Crystal & Space group & Theory & Result \\
\hline
MgFe2Pd8 & C2/m & r²SCAN & elastic constant (C46) 3.8 GPa \\
rhombohedral Ba4ZrTi3O12 & R-3m, #166 & r²SCAN & elastic constant (C11) 237 GPa; elastic constant (C12) 82.2 GPa; elastic constant (C13) 79.8 GPa; elastic constant (C33) 287 GPa; elastic constant (C44) 37.9 GPa; elastic constant (C14) -1.6 GPa \\
Ca4Cu & C2/m & r²SCAN & elastic constant (C11) 30.0 GPa; elastic constant (C12) 7.6 GPa; elastic constant (C13) 22.0 GPa; elastic constant (C22) 42.2 GPa; elastic constant (C23) 14.4 GPa; elastic constant (C33) 28.2 GPa \\
monoclinic Ca3NiSi3 & C2/m, #12 & r²SCAN & elastic constant (C11) 75.8 GPa; elastic constant (C12) 48.0 GPa; elastic constant (C13) 17.3 GPa; elastic constant (C22) 120 GPa; elastic constant (C23) 49.5 GPa; elastic constant (C33) 121 GPa \\